r2SCAN+rVV10 predicts that an O atom (in Cl3H2HfO3Zr; bonded to H, Hf and Zr) of the adsorbed product of the step Hf-O-H* + ZrCl4 → Hf-O-ZrCl3* + HCl (earlier: HfCl4 binds at O-H and loses Cl as HCl, then H2O replaces the grafted group's Cl with OH, releasing HCl (three times)) on (101) surface of α-cristobalite SiO2 with a single-silanol density of 4.9 nm⁻² (adsorbed at an areal density of 0.61/nm²) (remark: the product may have lower forms) has a d_O-H of 0.96 Å, a d_O-Hf of 2.07 Å, a d_O-Zr of 2.23 Å and a Δz above the uppermost heavy atom of the adsorbate-free surface of 2.4 Å. r2SCAN+rVV10 predicts that a surface O atom (bonded to H and 2 Al, and to Mo of the adsorbate; donating 2 H bonds to O; level with the adsorbate-free surface's top heavy atom; one of 2 alike) beside the adsorbed product of the step O-H* + MoOCl4 → O-MoOCl3* + HCl on hydroxylated α-Al2O3(0001) surface with 15.3 bridging OH groups per nm² (adsorbed at an areal density of 0.73/nm²) (remark: the product may have lower forms) has a d_O-H of 0.98 Å, a smallest bond length d(O–Al) of 1.88 Å, a largest bond length d(O–Al) of 1.97 Å, a surface–adsorbate O–Mo bond length of 2.30 Å and a minimum hydrogen–acceptor distance in hydrogen bonds donated to oxygen of 2.05 Å.